Computed values

## bare Ta(110), surface Ta atom (bonded to H and 10 Ta, and to N of the adsorbate; 0.1 Å above the adsorbate-free surface's top heavy atom) beside the adsorbed product of the step NH2* → NH* + H* (earlier: NH2 is adsorbed alone), coverage 0.81 per nm²
r2SCAN+rVV10 results
remark: the product may have lower forms
d(Ta–H): 2.05 angstrom
shortest Ta–Ta bond length: 2.81 angstrom
longest Ta-Ta bond distance: 3.31 angstrom
distance from surface Ta to the bonded N atom of the adsorbate: 2.51 angstrom